Computed values

TiTa5Ni2 (P-4m2) was studied in AM05, where its formation energy equals -0.12 eV/atom.
FeAl5 (Pmma) was studied in DFT-PBEsol, where its volume equals 14.8 Å³/atom.
A platinum dopant on a cobalt site (PtCo) (site 2 of 3) in Co3Cu4Al (P3m1) (x_Pt = 16.7%) was studied in DFT-PBEsol, where its density of states within about 0.4 eV of the Fermi level equals 0.723 states/eV per atom, its spin polarisation near the Fermi level equals -51.56 %, its net spin moment of the cell equals 8.332 μB and its largest spin moment on one atom equals 1.700 μB.
Ag substituting for Pd in PdNi2Sn (P4/mmm) (1 in 8) was studied in DFT-r2SCAN, where its substitution energy equals 0.98 eV.
A (11-20)-oriented surface of SrNiGe2 (R-3m) (6.0 Å slab) was studied in DFT-PBEsol, where its work function equals 3.43 eV.
Within DFT-HSE06, B6P5As (Cm) is found to have a theoretical widest gap near the Fermi level of 1.902 eV and a theoretical gap between filled and empty levels of 1.902 eV.
Within DFT (LDA), LaNiCuGa (R3m) (remark: doubtful: it includes the strain energy of another functional's geometry) is found to have a formation energy of -0.40 eV/atom.
Within DFT-r2SCAN, a (010)-oriented surface of ordered Hg0.4Zn0.6Se0.6Te0.4 (Cm) (6.3 Å slab) is found to have an electron affinity of 3.95 eV.